We ran ωB97M-V/C-PCM//B3LYP-D4 on H3O⁺-mediated hydrolysis of the Si–N bond of the SiO_xN_y model cluster Si(OSiH3)3-NHSiH3 in water (3 additional explicit water molecules, 1 M etchant, associative pathway, not the lowest path found) (remark: this method missed its lab check; ωB97M-V's Si-N barriers are far below those from measured etch rates) and found that its Gibbs free energy barrier at 25 °C (largest rise from the reactants or any preceding minimum) is 59.5 kJ/mol.

When the aqueous cleavage of the Si-Si bond of Si(OSiH3)(SiH3)2-SiH3 (a cluster model of silicon under its native oxide) by HF (3 additional explicit water molecules, 1 M etchant, associative mechanism) is calculated with ωB97M-V/SMD//B3LYP-D4 (remark: this method missed its lab check), the Gibbs free energy barrier at 25 °C (largest rise from the reactants or any preceding minimum) is 97.0 kJ/mol, the lg(k/s⁻¹) per bond from Eyring theory at 25 °C and c(etchant) = 1 mol/L is -4.2 and the log_10 of the second-order transition-state theory rate constant per bond in M⁻¹ s⁻¹ (25 °C, dilute limit) is -4.2.